DFT results

orthorhombic MgMo2O4 in Pnma was studied in r²SCAN+U, where its bulk elastic modulus equals 164 GPa.